[TPSS] SrMgInAl2 in Imm2: energy of formation = -0.21 eV per atom